Simulation summary

According to r2SCAN meta-GGA, the Au_{B} defect in cubic boron nitride (remark: the spin is unsure) has a m_loc(Au), q = +1, PAW-sphere projection of 0.83 Bohr magnetons, a m_loc(Au), q = 0, PAW-sphere projection of 0.61 Bohr magnetons and a m_loc(Au), q = -1, PAW-sphere projection of 0.33 Bohr magnetons.